First-principles data

Al3CoPtIr(110) slab [P4mm], slab thickness = 8.1 Å / PBE (remark: doubtful: it includes the strain energy of another functional's geometry) / surface energy γ: 1.8 J/m²
SnCuO2 [P4mm], sheet, layer count 3 / PBE+D3(BJ) / average nearest-neighbor distance ⟨d_NN⟩: 2.028 angstrom / vertical distance between the top and bottom atoms: 9.982 angstrom / mean interlayer spacing ⟨d⟩: 4.225 angstrom